DFT results

formula & case & method & remark & result \\
\hline
F-terminated wurtzite ZnO(10$\bar{1}$0) with 11.9 F/nm² & ligand transfer F* + SOCl2 → Cl* + SOFCl, which hands Cl to a top Zn atom (originally bonded to 4 F and 1 O), 1.34 nm² cell & transition-state theory on ωB97M-V//r2SCAN+rVV10 & r2SCAN+rVV10 missed its lab check on barriers; the products lie above the transition state; the surface is metastable, as it has a lower form & log10 of the rate of crossing the barrier in s⁻¹ (from the gas at 1 Torr, per free site, 150 °C) -2.8; log10 of the rate of crossing the barrier in s⁻¹ (from the gas at 1 Torr, per free site, 250 °C) -2.2; log10 of the rate of crossing the barrier in s⁻¹ (from the gas at 1 Torr, per free site, 350 °C) -1.7; log10 of the rate constant of crossing the barrier in s⁻¹ (from the adsorbed state, 150 °C) 3.5; log10 of the rate constant of crossing the barrier in s⁻¹ (from the adsorbed state, 250 °C) 5.2; log10 of the rate constant of crossing the barrier in s⁻¹ (from the adsorbed state, 350 °C) 6.4 \\
otherwise H-covered Si(110) & reaction GeCl2(g) → GeCl2* (addition to dangling bonds; the Ge atom bridges the two sites) at two bonded surface atoms (bare Si and bare Si), 1.25 nm² cell & transition-state theory on HSE06-D3(BJ)//r2SCAN+rVV10 with a ωB97M-V cluster correction & r2SCAN+rVV10 missed its lab check on barriers; a barrierless path may exist; a lower path may exist & log10 of the rate of crossing the barrier in s⁻¹ (from the gas at 1 Torr, per free site, 800 °C) 4.2; log10 of the rate of crossing the barrier in s⁻¹ (from the gas at 1 Torr, per free site, 1000 °C) 3.9; log10 of the rate constant of crossing the barrier in s⁻¹ (from the adsorbed state, 400 °C) 11.8; log10 of the rate constant of crossing the barrier in s⁻¹ (from the adsorbed state, 600 °C) 12.0; log10 of the rate constant of crossing the barrier in s⁻¹ (from the adsorbed state, 800 °C) 12.1; log10 of the rate constant of crossing the barrier in s⁻¹ (from the adsorbed state, 1000 °C) 12.1 \\
SiO$_2$(101) surface (α-cristobalite) bearing 4.9 OH/nm² as single silanols & reaction O-MoCl4* + GeH4 → O-MoHCl3* + GeH3Cl (ligand swap with a co-reactant; following O-H* + MoCl5 → O-MoCl4* + HCl; the grafted Mo is bonded to one O of the surface), 1.63 nm² cell & transition-state theory on RPBE//r2SCAN+rVV10 & not checked against measurements & log10 of the rate of crossing the barrier in s⁻¹ (from the gas at 1 Torr, per free site, 100 °C) -14.1; log10 of the rate of crossing the barrier in s⁻¹ (from the gas at 1 Torr, per free site, 200 °C) -10.7; log10 of the rate of crossing the barrier in s⁻¹ (from the gas at 1 Torr, per free site, 300 °C) -8.4; log10 of the rate of crossing the barrier in s⁻¹ (from the gas at 1 Torr, per free site, 400 °C) -6.8 \\
clean monoclinic WO$_3$(001) surface & ligand transfer O* + SOCl2 → O-SOCl* + Cl*, which hands Cl to a top W atom (originally bonded to 5 O), 1.08 nm² cell & transition-state theory on r2SCAN+rVV10 & not checked against measurements & log10 of the rate of crossing the barrier in s⁻¹ (from the gas at 1 Torr, per free site, 150 °C) 0.4; log10 of the rate of crossing the barrier in s⁻¹ (from the gas at 1 Torr, per free site, 250 °C) 0.3; log10 of the rate of crossing the barrier in s⁻¹ (from the gas at 1 Torr, per free site, 350 °C) 0.3; log10 of the rate constant of crossing the barrier in s⁻¹ (from the adsorbed state, 150 °C) 2.9; log10 of the rate constant of crossing the barrier in s⁻¹ (from the adsorbed state, 250 °C) 4.7; log10 of the rate constant of crossing the barrier in s⁻¹ (from the adsorbed state, 350 °C) 6.0 \\
Si0.5Ge0.5(100)-(2×1), with one Cl on each dimer atom & etch step (*Ge)2(*GeCl)SiCl + HCl(g) → (*Ge)(*GeCl)SiCl2 + *GeH (HCl breaking the Si-Ge back bond), at the Si that starts bonded to Cl at 2.04, Ge at 2.38, Ge at 2.39 and Ge at 2.46 Å, whose 2.38 Å bond breaks, 1.22 nm² cell & transition-state theory on r2SCAN+rVV10 & this method missed its lab check on barriers; one random arrangement of the alloy & log10 of the rate of crossing the barrier in s⁻¹ (from the gas at 1 Torr, per free site, 25 °C) -22.1; log10 of the rate of crossing the barrier in s⁻¹ (from the gas at 1 Torr, per free site, 250 °C) -11.4; log10 of the rate of crossing the barrier in s⁻¹ (from the gas at 1 Torr, per free site, 600 °C) -5.6; log10 of the rate constant of crossing the barrier in s⁻¹ (from the adsorbed state, 25 °C) -15.9; log10 of the rate constant of crossing the barrier in s⁻¹ (from the adsorbed state, 250 °C) -4.4 \\
β-Si3N4(0001) with 6.0 NH2 and 6.0 NH per nm² & etch step (*N)2SiF2 + H2(g) → (*N)SiHF2 + *NH (H2 breaking the Si-N back bond; once the site has reacted with 1 HF; the site also has a dative bond to *NH2), 1.50 nm² cell & transition-state theory on RPBE//r2SCAN+rVV10 & r2SCAN+rVV10 missed its lab check on barriers & log10 of the rate of crossing the barrier in s⁻¹ (from the gas at 1 Torr, per free site, 25 °C) -29.8; log10 of the rate of crossing the barrier in s⁻¹ (from the gas at 1 Torr, per free site, 250 °C) -15.5; log10 of the rate of crossing the barrier in s⁻¹ (from the gas at 1 Torr, per free site, 600 °C) -8.0 \\
bare bixbyite In$_2$O$_3$(111) slab & etch step CHF3(g) → CHF2 (on 1 O) + F (on 2 In) (CHF3 breaking its C-F bond), 1.78 nm² cell & transition-state theory on RPBE//r2SCAN+rVV10 & not checked against measurements & log10 of the rate of crossing the barrier in s⁻¹ (from the gas at 1 Torr, per free site, 25 °C) -26.9; log10 of the rate of crossing the barrier in s⁻¹ (from the gas at 1 Torr, per free site, 250 °C) -14.1; log10 of the rate of crossing the barrier in s⁻¹ (from the gas at 1 Torr, per free site, 600 °C) -6.9 \\
clean Ge(111)-2x2, adatom model & reaction BH3(g) → BH2* + H* (dissociative adsorption; BH2 goes to the Ge rest atom and H to the Ge adatom) at an adatom and the nearest rest atom (bare Ge and bare Ge), 1.66 nm² cell & transition-state theory on r2SCAN+rVV10 & this method missed its lab check on barriers; other bonds change too & log10 of the rate of crossing the barrier in s⁻¹ (from the gas at 1 Torr, per free site, 400 °C) 3.9; log10 of the rate of crossing the barrier in s⁻¹ (from the gas at 1 Torr, per free site, 500 °C) 3.8; log10 of the rate constant of crossing the barrier in s⁻¹ (from the adsorbed state, 300 °C) 3.4; log10 of the rate constant of crossing the barrier in s⁻¹ (from the adsorbed state, 400 °C) 4.7; log10 of the rate constant of crossing the barrier in s⁻¹ (from the adsorbed state, 500 °C) 5.6 \\
GaN(0001) 2×2 (N adatoms, H-covered) & reaction Al(CH3)3(g) + H* → Al(CH3)2* + CH4(g) (exchange with a surface group; the molecule's C atom bonds to the surface group's H atom, and the rest of the molecule stays on the surface) at a surface N adatom, 1.05 nm² cell & transition-state theory on r2SCAN+rVV10 & not checked against measurements; a lower path may exist & log10 of the rate of crossing the barrier in s⁻¹ (from the gas at 1 Torr, per free site, 700 °C) 0.9; log10 of the rate of crossing the barrier in s⁻¹ (from the gas at 1 Torr, per free site, 900 °C) 0.9; log10 of the rate of crossing the barrier in s⁻¹ (from the gas at 1 Torr, per free site, 1100 °C) 0.9; log10 of the rate constant of crossing the barrier in s⁻¹ (from the adsorbed state, 700 °C) 8.2; log10 of the rate constant of crossing the barrier in s⁻¹ (from the adsorbed state, 900 °C) 9.0; log10 of the rate constant of crossing the barrier in s⁻¹ (from the adsorbed state, 1100 °C) 9.6 \\
stepped 4H-SiC(0001) surface with bilayer steps, H-terminated except at the reaction site & reaction SiH4(g) → SiH3* + H* (dissociative adsorption; SiH3 goes to the C atom and H to the Si atom) at an atom of a step's edge and a top atom bonded to it (bare C and bare Si), 2.62 nm² cell & transition-state theory on HSE06-D3(BJ)//r2SCAN+rVV10 & r2SCAN+rVV10 missed its lab check on barriers & log10 of the rate of crossing the barrier in s⁻¹ (from the gas at 1 Torr, per free site, 1100 °C) 3.8; log10 of the rate of crossing the barrier in s⁻¹ (from the gas at 1 Torr, per free site, 1350 °C) 3.7; log10 of the rate of crossing the barrier in s⁻¹ (from the gas at 1 Torr, per free site, 1600 °C) 3.6; log10 of the rate constant of crossing the barrier in s⁻¹ (from the adsorbed state, 1100 °C) 11.1; log10 of the rate constant of crossing the barrier in s⁻¹ (from the adsorbed state, 1350 °C) 11.1; log10 of the rate constant of crossing the barrier in s⁻¹ (from the adsorbed state, 1600 °C) 11.1 \\
otherwise H-covered Si(001)-2×1, with one Ga atom just under the site & reaction SiH2Cl2(g) → SiH2Cl* + Cl* (dissociative adsorption) at the two atoms of one dimer (bare Si and bare Si), 2.36 nm² cell & transition-state theory on HSE06-D3(BJ)//r2SCAN+rVV10 & r2SCAN+rVV10 missed its lab check on barriers & log10 of the rate of crossing the barrier in s⁻¹ (from the gas at 1 Torr, per free site, 400 °C) 1.5; log10 of the rate of crossing the barrier in s⁻¹ (from the gas at 1 Torr, per free site, 600 °C) 1.6; log10 of the rate of crossing the barrier in s⁻¹ (from the gas at 1 Torr, per free site, 800 °C) 1.7; log10 of the rate of crossing the barrier in s⁻¹ (from the gas at 1 Torr, per free site, 1000 °C) 1.8; log10 of the rate constant of crossing the barrier in s⁻¹ (from the adsorbed state, 400 °C) 8.4; log10 of the rate constant of crossing the barrier in s⁻¹ (from the adsorbed state, 600 °C) 9.2 \\
CaF2(111) & ligand transfer F* + SiCl4 → Cl* + SiFCl3, which hands Cl to a top Ca atom (originally bonded to 7 F), 1.52 nm² cell & transition-state theory on RPBE//r2SCAN+rVV10 & r2SCAN+rVV10 missed its lab check on barriers; this method's largest rise lies between other states & log10 of the rate of crossing the barrier in s⁻¹ (from the gas at 1 Torr, per free site, 150 °C) -13.4; log10 of the rate of crossing the barrier in s⁻¹ (from the gas at 1 Torr, per free site, 250 °C) -10.6; log10 of the rate of crossing the barrier in s⁻¹ (from the gas at 1 Torr, per free site, 350 °C) -8.7 \\
(10$\bar{1}$0) face of AlN with one F adsorbed on each topmost Al site and one H on each topmost N site & etch step *AlF + *NH + HCl(g) → *AlF-Cl + *NH-H (HCl splitting its H-Cl bond over AlF and NH), 0.93 nm² cell & transition-state theory on HSE06-D3(BJ)//r2SCAN+rVV10 & not checked against measurements & log10 of the rate of crossing the barrier in s⁻¹ (from the gas at 1 Torr, per free site, 25 °C) -29.2; log10 of the rate of crossing the barrier in s⁻¹ (from the gas at 1 Torr, per free site, 250 °C) -15.9; log10 of the rate of crossing the barrier in s⁻¹ (from the gas at 1 Torr, per free site, 600 °C) -8.7; log10 of the rate constant of crossing the barrier in s⁻¹ (from the adsorbed state, 25 °C) -26.5; log10 of the rate constant of crossing the barrier in s⁻¹ (from the adsorbed state, 250 °C) -10.4; log10 of the rate constant of crossing the barrier in s⁻¹ (from the adsorbed state, 600 °C) -1.9 \\
clean (110)-oriented InAs surface & reaction Ga(CH3)3(g) → Ga(CH3)2* + CH3* (dissociative adsorption; Ga(CH3)2 goes to the As atom and CH3 to the In atom) at two bonded surface atoms (bare In and bare As), 1.57 nm² cell & transition-state theory on HSE06-D3(BJ)//r2SCAN+rVV10 & r2SCAN+rVV10 missed its lab check on barriers & log10 of the rate of crossing the barrier in s⁻¹ (from the gas at 1 Torr, per free site, 400 °C) 4.6; log10 of the rate of crossing the barrier in s⁻¹ (from the gas at 1 Torr, per free site, 550 °C) 3.7; log10 of the rate of crossing the barrier in s⁻¹ (from the gas at 1 Torr, per free site, 700 °C) 3.1; log10 of the rate constant of crossing the barrier in s⁻¹ (from the adsorbed state, 400 °C) 9.3; log10 of the rate constant of crossing the barrier in s⁻¹ (from the adsorbed state, 550 °C) 9.9; log10 of the rate constant of crossing the barrier in s⁻¹ (from the adsorbed state, 700 °C) 10.3 \\
HfF$_4$(100) with a single HfF$_4$ unit added & ligand transfer F* + SiHCl(CH3)2 → Cl* + SiHF(CH3)2, which hands Cl to the added Hf atom (originally bonded to 6 F), 1.52 nm² cell & transition-state theory on rev-vdW-DF2//r2SCAN+rVV10 & r2SCAN+rVV10 missed its lab check on barriers & log10 of the rate of crossing the barrier in s⁻¹ (from the gas at 1 Torr, per free site, 150 °C) -1.8; log10 of the rate of crossing the barrier in s⁻¹ (from the gas at 1 Torr, per free site, 250 °C) -1.5; log10 of the rate of crossing the barrier in s⁻¹ (from the gas at 1 Torr, per free site, 350 °C) -1.2; log10 of the rate constant of crossing the barrier in s⁻¹ (from the adsorbed state, 150 °C) 3.8; log10 of the rate constant of crossing the barrier in s⁻¹ (from the adsorbed state, 250 °C) 5.4; log10 of the rate constant of crossing the barrier in s⁻¹ (from the adsorbed state, 350 °C) 6.5 \\
5-coordinate surface site on α-AlF$_3$(01$\bar{1}$2) & ligand transfer F* + SiHCl(CH3)2 → Cl* + SiHF(CH3)2, which hands Cl to a top Al atom (originally bonded to 5 F), 1.92 nm² cell & transition-state theory on rev-vdW-DF2//r2SCAN+rVV10 & r2SCAN+rVV10 missed its lab check on barriers; the products lie above the transition state & log10 of the rate of crossing the barrier in s⁻¹ (from the gas at 1 Torr, per free site, 150 °C) 2.8; log10 of the rate of crossing the barrier in s⁻¹ (from the gas at 1 Torr, per free site, 250 °C) 2.3; log10 of the rate of crossing the barrier in s⁻¹ (from the gas at 1 Torr, per free site, 350 °C) 1.9; log10 of the rate constant of crossing the barrier in s⁻¹ (from the adsorbed state, 150 °C) 4.9; log10 of the rate constant of crossing the barrier in s⁻¹ (from the adsorbed state, 250 °C) 6.3; log10 of the rate constant of crossing the barrier in s⁻¹ (from the adsorbed state, 350 °C) 7.2 \\